Simulation summary

formula, symmetry, functional, result
Cu2InRuO6, "P-1, no. 2", r2SCAN, elastic stiffness C11 232 GPa; elastic stiffness C12 72.3 GPa; elastic stiffness C13 110 GPa; elastic stiffness C22 156 GPa; elastic stiffness C23 101 GPa; elastic stiffness C33 322 GPa
LaYAgAu, "Amm2, no. 38", r2SCAN, unscreened Drude ħω_p 3.39 eV; minimum Drude plasma frequency over polarization directions 3.22 eV; energy of the lowest plasmon mode 10.88 eV; localized surface plasmon resonance quality factor −ε1/ε2 at 633 nm 0.75; solar-weighted absorptance of an optically thick sample 38 %; visible light transmission (VLT) through a 10 nm film 42 %
TlPdF6, "P-1, no. 2", r2SCAN, separation of the two highest valence bands in the VBM spin channel 0.79 eV
HfTaB4, "Immm, no. 71", r2SCAN, shear elastic modulus 233 GPa; tensile modulus 549 GPa; Poisson coefficient 0.18; ρ 11.8 g/cm^3; bulk modulus −V(∂P/∂V) 285 GPa; universal anisotropy index A^U 0.21
Ba2AcNpS6, "P21/c, no. 14", r2SCAN+rVV10, E_f -2.14 eV atom⁻¹
SrRh2Si, "Pmmn, no. 59", r2SCAN, Sr 4d partial density of states at the Fermi level per eV per Sr atom 0.25; Rh 4d partial density of states at the Fermi level per eV per Rh atom 0.37; Si 3p partial density of states at the Fermi level per eV per Si atom 0.32
Na3SbS3, P213, r2SCAN, electron density-of-states effective mass 4.8 mₑ; NC (300 K) 2.7e+20 cm^-3; spacing of the two lowest CBs 0.00 eV; hole effective mass 6.4 mₑ; effective hole mass for density of states calculations 17 mₑ; 300 K effective density of valence-band states NV 1.8e+21 cm^-3
Rb5Li6B11O22, "C2, no. 5", r2SCAN, elastic stiffness C11 85.9 GPa; elastic stiffness C12 42.9 GPa; elastic stiffness C13 26.7 GPa; elastic stiffness C22 80.6 GPa; elastic stiffness C23 40.4 GPa; elastic stiffness C33 86.7 GPa